## Rb3La2AuS4 (space group P21/m)
DFT (r2SCAN) results
crystallographic density D_x: 4.38 g/cm^3
energy relative to the most stable decomposition products: 24 meV atom⁻¹
cohesive energy: 4.31 eV per atom

## Re5WNb2N12 (space group Cm)
DFT (r2SCAN) results
net magnetic moment μ: 0.0 μB/atom

## CrOF (space group Pmmn)
r²SCAN+U+rVV10 results
formation energy per atom: -2.6 eV per atom

## Tl3Pd5(21-30) (space group P-3m1)
DFT (r2SCAN) results
remark: perhaps lowered by a distortion
surface energy: 0.8 J/m2

## Hf5N6 (space group P-3m1)
DFT (r2SCAN) results
atomic volume: 12 Å^3/atom

## Ti2Hf3N6 (space group R-3m)
DFT (PBEsol) results
B_0: 243 GPa

## ScNb2Tc2 (space group I4/mmm), (110) surface
DFT (r2SCAN) results
surface energy: 2.3 J/m2

## 2H-NbSe2(0001)
r²SCAN+rVV10 results
surface energy: 0.2 J/m2

## Li5AlTe4 (space group P21/m), (110) surface
DFT (r2SCAN) results
surface energy: 0.3 J/m2

## Be5CaN4 (space group I-4)
DD-r²SCANH results
calculated E_g: 4.7 eV

## BiSeI (space group P321)
rev-vdW-DF2 results
interlayer slip barrier per unit area: 0.26 meV/Å²
sliding barrier ΔE_slide (larger value if there are two inequivalent gaps): 0.45 meV/Å²

## V2PbO7 (space group P-31c)
r²SCAN+U results
crystallographic density D_x: 3.96 g/cm^3
energy relative to the most stable decomposition products: 32 meV atom⁻¹

## ReNb7Ta7IrO40 (space group P1)
r²SCANh results
formation energy per atom: -2.7 eV per atom

## Ni4Co4Mn4GeSi3 (space group Cmmm)
DFT (r2SCAN) results
net magnetic moment μ: 1.3 μB/atom

## LiMn2Pt5 (space group Cmmm), neutral Mn vacancy, Mn-rich
DFT (r2SCAN) results
defect formation enthalpy ΔH_f: 2.8 eV

## Li2P2Se6(11-2) (space group C2/m)
r²SCAN+rVV10 results
remark: perhaps lowered by a distortion
surface energy: 0.2 J/m2

## Be2GeSiAs4 (space group Pc)
r²SCAN+rVV10 results
net magnetic moment μ: 0.0 μB/atom

## Al2MgGeAs4 (space group I-42m)
DFT (r2SCAN) results
shear modulus G: 37 GPa
modulus of elasticity in tension: 93 GPa

## In5KSb5 (space group R-3m)
r²SCAN+rVV10 results
net magnetic moment μ: 0.0 μB/atom

## Nb6Zr13C18O2 (space group R-3m)
DFT (r2SCAN) results
atomic volume: 12 Å^3/atom

## Ni13Pd4PtIn6N4 (space group Pmm2), (010) surface, no spin
DFT (r2SCAN) results
surface energy: 1.4 J/m2

## Mo8Ta3N18(311) (space group Amm2)
DFT (r2SCAN) results
surface energy: 2.1 J/m2

## BeAs2O6 (space group C2)
hybrid DFT (HSE06) results
atomic volume: 12 Å^3/atom

## Al5Ti18Sb6N9 (space group Cm)
DFT (r2SCAN) results
formation energy per atom: -1.1 eV per atom